Calculated properties

RPBE//rev-vdW-DF2 predicts that atomic C adlayer on Al-terminated θ-CuAl<sub>2</sub>(001) (1.46 nm² cell) (remark: not checked against measurements; the surface itself rearranges) has a mean reaction energy per adsorbate for forming the adlayer from CH<sub>4</sub>(g) and H<sub>2</sub>(g), at 8.2 nm⁻² of 2.19 eV and a mean reaction energy per adsorbate for forming the adlayer from CH<sub>4</sub>(g) and H<sub>2</sub>(g), at 10.9 nm⁻² of 2.29 eV.